Calculated properties

1. ordered Ta0.5Nb0.5C (No. 160): PET-OMAD-S (machine-learned potential) formation energy per atom -0.56 eV per atom
2. F8 Mg1 Y2 (No. 12): rVV10 (remark: doubtful: it includes the strain energy of another functional's geometry) formation energy per atom -4.13 eV per atom
3. Pb2 Se1 Sn1 Te2 (No. 156): MS0 (remark: doubtful: it includes the strain energy of another functional's geometry) formation energy per atom -0.36 eV per atom
4. Zr4GaC (P4/mcc): r2SCAN formation energy per atom -0.40 eV per atom
5. Co1 F6 Li2 Mg1 (No. 146): r2SCAN formation energy per atom -3.08 eV per atom
6. Li5CaZn5Sn (Cm): rVV10 (remark: doubtful: it includes the strain energy of another functional's geometry) formation energy per atom -0.20 eV per atom
7. ordered In0.75Ga0.25Te0.25Se0.5S0.25 (No. 10): r²SCAN+D3(BJ) formation energy per atom -0.58 eV per atom
8. BaIrPtS4O2 (C2): optB86b-vdW (remark: doubtful: it includes the strain energy of another functional's geometry) formation energy per atom -0.87 eV per atom
9. Bi2 O1 Sr3 (No. 63): HSE06 (remark: doubtful: it includes the strain energy of another functional's geometry) formation energy per atom -1.53 eV per atom
10. ordered Ir2Si0.5Ge0.5 (No. 31): r2SCAN formation energy per atom -0.28 eV per atom
11. B1 Ni2 (No. 225): PBEsol formation energy per atom -0.28 eV per atom; vs observed: B1 Ni2 (tetragonal, I4/mcm): formation enthalpy = -63.8 kJ/mol (298 K)
12. ordered TiS0.5Te1.5 (No. 6), freestanding sheet, 1 layer: SevenNet-l3i5 (machine-learned potential) (remark: doubtful: it includes the strain energy of another functional's geometry) formation energy per atom -0.88 eV per atom
13. Ca4Pt3 (R-3m): HSE06 (remark: doubtful: it includes the strain energy of another functional's geometry) formation energy per atom -0.86 eV per atom
14. Au2 Nb2 V1 (No. 139): mBEEF formation energy per atom -0.20 eV per atom
15. Ag1 Ti2 Zr3 (No. 123): r²SCAN+SOC (remark: doubtful: it includes the strain energy of another functional's geometry) formation energy per atom -0.01 eV per atom
16. Ag1 F6 Pt1 (No. 163): r2SCAN formation energy per atom -1.45 eV per atom